Calculated properties

r2SCAN+rVV10 predicts that the (0 0 1) Sr2In3Bi3 surface (space group Pmmm) (Sr-terminated, with In beneath) has an electron work function of 2.63 eV.

r2SCAN predicts that the (0001) Y8CoIn3 surface (space group P63mc) (Y-terminated, with 3 Y beneath) has an electron work function of 2.97 eV.

r2SCAN predicts that the (130) surface of Ti3GeN (space group Cmcm) (ending in Ge over 3 Ti) has an electron work function of 4.03 eV.

r2SCAN predicts that the (0 0 1) LaRh2Ga2 surface (space group P4/nmm) (terminated by a half-occupied layer of La, with Rh beneath) has an electron work function of 2.62 eV.

r2SCAN gives the (100) surface of Mg (space group I4/mmm) (ending in Mg over Mg) an electron work function of 3.50 eV. In experiments on Mg (P63/mmc), the work function is 3.7 eV (in vacuum).

r2SCAN predicts that the (0 1 0) La2Ir3Ge5 surface (space group Ibam) (Ge-terminated, with Ir beneath) has an electron work function of 3.84 eV.

r2SCAN gives the (111) surface of Cr3RhN (space group Pm-3m) (ending in half a plane of N over Cr3Rh) an electron work function of 4.88 eV.

r2SCAN gives the (1 0 3) LaNi2Sn2 surface (space group I4/mmm) (Ni-terminated, with Sn beneath) an electron work function of 3.99 eV.